Calculated properties

formula & symmetry & system & functional & result & experiment \\
\hline
LaCrOSe$_{2}$ & Pnma, #62 & - & r2SCAN & density 6.21 g cm⁻³; energy relative to competing phases -36 meV atom⁻¹; cohesive energy of the solid 5.23 eV/atom & - \\
Mn$_{5}$O$_{8}$ & Imm2, #44 & - & r2SCAN+U & density 4.55 g cm⁻³; energy relative to competing phases 65 meV atom⁻¹ & Mn5O8 (monoclinic, C2/m): density 4.85 g/cm³ (293 K) \\
Ca3N2 & R-3c & - & TASK & theoretical band gap 2.23 eV & Ca3N2 (α, anti-bixbyite, Ia-3): band gap 1.55 eV \\
B20 CrSi & - & treated as non-magnetic & r2SCAN & compression modulus 221 GPa & - \\
NaMoF$_{4}$ & C2/c, #15 & - & HSE06 & theoretical band gap 4.43 eV & - \\
monoclinic CaGe$_{2}$O$_{5}$ & - & - & PBE & density 4.64 g cm⁻³; energy relative to competing phases 6 meV atom⁻¹; cohesive energy of the solid 5.17 eV/atom & CaGe2O5 (phase not stated): density 4.86 g/cm³ \\
Ba3SnN & P4/mmm & - & r2SCAN & density 5.33 g cm⁻³; cohesive energy of the solid 3.51 eV/atom; N(E$_{F}$) 1.05 per eV per atom & - \\
Eu2Rh3Ir & P63/mmc & - & r2SCAN & compression modulus 148 GPa & - \\
Os$_{2}$VAl & P4/mmm, #123 & - & r2SCAN & density 14.11 g cm⁻³; energy relative to competing phases 23 meV atom⁻¹; cohesive energy of the solid 6.68 eV/atom & - \\
NaLuMo$_{2}$O$_{8}$ & I$\bar{4}$, #82 & - & r2SCAN & shear modulus G 42 GPa; tensile modulus 109 GPa & - \\
Ba$_{2}$LaAl$_{3}$ & P6$_{3}$/mmc, #194 & - & PBE & V/N 31.2 Å³/atom & - \\
Ba3Mn3O7 & C2/c & - & r2SCAN & highest magnetic moment on any atom 3.03 μB; saturation magnetisation μ_0M_s 0.00 T; energy of the lowest non-ferromagnetic order relative to the ferromagnetic state -83 meV per magnetic atom & - \\
GdPaO$_{4}$ & I4$_{1}$/amd, #141 & - & PBE & density 9.40 g cm⁻³; energy relative to competing phases -141 meV atom⁻¹; cohesive energy of the solid 7.52 eV/atom & - \\
TmNi4B & P6/mmm & - & PBE & density 9.36 g cm⁻³; energy relative to competing phases -32 meV atom⁻¹; N(E$_{F}$) 0.41 per eV per atom & - \\
YCo2B2C & I4/mmm & - & r2SCAN & density 6.20 g cm⁻³; energy relative to competing phases 30 meV atom⁻¹; cohesive energy of the solid 6.02 eV/atom; N(E$_{F}$) 0.40 per eV per atom & - \\
anti-CdCl2-type Cs$_{2}$O & - & - & PBEsol & ΔE$_{f}$ -1.07 eV/atom & formation enthalpy -1.195 eV/atom (hexagonal, 298 K) \\
KBaBi & P$\bar{6}$2m, #189 & - & HSE06 & ΔE$_{f}$ -0.79 eV/atom & - \\
CaScNTe & P4/nmm, #129 & - & HSE06 & magnetic moment 0.00 μB/atom & - \\
CdFe$_{2}$SiN$_{4}$ & Pmn2$_{1}$, #31 & - & r2SCAN & magnetic moment 0.00 μB/atom & - \\
Ni$_{2}$Co$_{2}$O$_{5}$ & C2/m, #12 & - & r2SCAN+U & magnetic moment 0.00 μB/atom & - \\
Li$_{3}$Hg$_{2}$Re$_{3}$O$_{12}$ & I$\bar{4}$m2, #119 & - & r2SCAN & density 4.30 g cm⁻³; energy relative to competing phases 34 meV atom⁻¹; cohesive energy of the solid 4.88 eV/atom & - \\
HgAuSF & C2/c, #15 & - & r2SCAN+D4 & magnetic moment 0.00 μB/atom & - \\
ScCuZn2 & Fm-3m & - & PBE & V/N 15.4 Å³/atom & - \\
Pb$_{2}$AuI$_{7}$ & P$\bar{1}$, #2 & - & HSE06 & theoretical band gap 1.41 eV & - \\